DFT results

compound; space group; case; method; remark; result
LuCuZnAs2; P3m1; (11-20) surface, 6.0 Å film; SevenNet-0 (machine-learned potential); -; surface energy σ 0.8 J/m^2
cubic Pd6Zn2B(111) surface; No. 225; 18.3 Å film; PBEsol; -; surface energy σ 1.5 J/m^2
Nb4NiGa; P4/mcc; -; PBEsol; -; near-Fermi-level density of states (DOS, window half-width ≈ 0.4 eV) 0.850 states/eV per atom
D019 Fe3Ga; No. 194; As(Ga) defect, 1 in 6; PBEsol+DMFT; -; "maximum long-time d-shell magnetic moment in the paramagnetic phase 1.698 μ_B; largest instantaneous d-shell magnetic moment 2.303 μ_B"
tetragonal Ba2Ag2SeTeF2; No. 99; S(Te) defect, 1 in 4; r²SCAN; -; "unit cell dimension a 4.420 Å; cell length c 9.541 Å; average distance from the dopant site to its 4 nearest neighbors 2.718 Å; volume change per atom -2.057 %"
trigonal Cu2FeAlO4(10-10) surface; No. 164; 4.9 Å film; r²SCAN+rVV10; -; net spin moment 0.6 μ_B/atom
Pt4NiCuAl9; Cm; -; r²SCAN+rVV10+SOC; -; near-Fermi-level density of states (DOS, window half-width ≈ 0.4 eV) 0.445 states/eV per atom
tetragonal HfTiMoPd(110) surface; No. 99; 9.1 Å film; r²SCAN; -; near-Fermi-level density of states (DOS, window half-width ≈ 0.2 eV) 0.932 states/eV per atom
tetragonal Fe6PtPdNi2; No. 99; -; HSE06; -; "near-Fermi-level density of states (DOS, window half-width ≈ 0.4 eV) 0.342 states/eV per atom; electron spin polarization in an energy window around E_F -38.78 %; max. atomic spin moment m_s 3.514 μ_B"
monoclinic Mg2CdSe2Te; No. 8; Tl(Cd) defect, 1 in 6; LDA; doubtful: it includes the strain energy of another functional's geometry; ΔE_sub 1.1 eV
hexagonal Zr2NiAsP; No. 194; neutral Ni(Zr) defect, 30-atom cell, from the pure elements; r²SCAN+rVV10; -; E_f 3.3 eV
MnPt3O8; -; neutral Pt vacancy in a sheet, 36-atom cell, from the pure elements; r²SCAN+rVV10; not the ground state; E_f 4.2 eV